Calculated properties

Calculations on a neutral Ag interstitial in Ag11CuSn3Sb (Pmm2) (32-atom cell, from the pure elements) with DFT-LDA (remark: doubtful: it includes the strain energy of another functional's geometry) yield a formation energy E_f of 0.8 eV. Calculations on a 2D slab of HfPtS₃Se (Pm) (1 layer) with HSE06+D3 yield a calculated smallest direct gap of 2.101 eV and a reciprocal of the direction-averaged inverse hole effective mass of 0.566 m_e. With HSE, we obtain for the oP10-CrB₄ (001) surface (5.7 Å film) a DOS within ~0.2 eV of E_F of 0.370 states/eV per atom. With GAM, we obtain for the point defect Ni_Co in Nb₂Cr₃Co (R3̄m) (1 in 4) (remark: doubtful: it includes the strain energy of another functional's geometry) a ΔE_sub of -0.2 eV. Calculations on the neutral point defect P_Hg in AgHgPS₄ (Pc) (28-atom cell) with PBE0 yield a calculated HOMO-LUMO gap of 1.783 eV, a total spin magnetic moment of the cell of 1 μB and a largest single-site spin moment (m_max) of 0.300 μB. With PET-MAD-S 1.6 (machine-learned potential), we obtain for the neutral point defect W_V in VW₄CN₄ (P3m1) (40-atom cell, from the pure elements) a formation energy E_f of 2.5 eV. Calculations on a neutral Rb vacancy in Rb2LiTiCl6 (P-3m1) (30-atom cell, from the pure elements) with r²SCAN yield a formation energy E_f of 3.4 eV. With r²SCAN, we obtain for HfTiSb (P4/nmm) an a of 3.918 Å and a lattice parameter c of 7.846 Å. Calculations on Zn₆SiGe₂O₁₂ (P1) with AM05+U yield a calculated band gap of 2.7 eV. With WC, we obtain for Ga₄BNP₄ (Cm) a reciprocal of the direction-averaged inverse hole effective mass of 0.231 m_e. With GGA-PBEsol, we obtain for the neutral point defect V_Al (next to 8 Al and 4 W) in W₂RhAl₅ (P4/mmm) (32-atom cell, from the pure elements) (remark: doubtful) a formation energy E_f of 1.8 eV. With r²SCAN, we obtain for ordered Cd₀.₂₅Hg₀.₂₅Zn₀.₅Te (Pm) a calculated largest energy gap near the Fermi level of 0.824 eV and a calculated HOMO-LUMO gap of 0.824 eV. Calculations on Nb2NiAs (P21/m) with PBEsol+DMFT yield a largest long-lived d-shell local moment in the paramagnetic state of 0.091 μB, a largest instantaneous d-electron local moment of 1.733 μB and a ratio of the quasiparticle effective mass to the band mass of 1.197. Calculations on the Sr₄Sb₂N (100) surface (I4/mmm) (12.6 Å film) with HSE (remark: doubtful: it includes the strain energy of another functional's geometry) yield a γ_surf of 0.6 J m-2. With GGA-PBEsol, we obtain for the point defect Co_Pt (site 4 of 5) in Pt₅Cu₃ (P1) (1 in 15) a ΔE_sub of 0.3 eV. With r2SCAN+rVV10, we obtain for the Zr₂Co₂Cu (101) surface (P4/mbm) (12.2 Å film) a γ_surf of 2.1 J m-2.